Crystal & Symmetry & Functional & Remark & Highest Γ-point phonon frequency [cm^-1] \\
\hline
CoNiAs (cobalt nickel arsenide) & F-43m & PET-OMat-S (machine-learned potential) & without LO-TO splitting & 274 \\
YCuSi$_{3}$ (yttrium copper silicide) & P2/m & PET-MAD-S 1.6 (machine-learned potential) & without LO-TO splitting & 467 \\
MgHf$_{4}$InN$_{2}$ (magnesium hafnium indium nitride) & P-6m2 & PBEsol & without LO-TO splitting & 543 \\
Ni$_{5}$O$_{8}$ (nickel oxide) & C2/m & PBEsol & not the ground state; doubtful; without LO-TO splitting & 646 \\
intermetallic Y$_{5}$Sc$_{4}$In$_{4}$ & I4/m & MACE-MPA-0 (machine-learned potential) & without LO-TO splitting & 183 \\
CoSn8 & P-62m & PET-OMat-S (machine-learned potential) & without LO-TO splitting & 181 \\
intermetallic MnPd$_{3}$Al$_{4}$ & P4/mmm & r2SCAN & doubtful; without LO-TO splitting & 321 \\
YInSnBr$_{6}$ (yttrium indium tin bromide) & P312 & PET-OMAD-S (machine-learned potential) & without LO-TO splitting & 184 \\